{"formula": "Mn3O2(TeO3)2", "sg": "C2/m, monoclinic", "xc": "r²SCAN+U+rVV10", "shear modulus [GPa]": 32, "Young's modulus [GPa]": 79}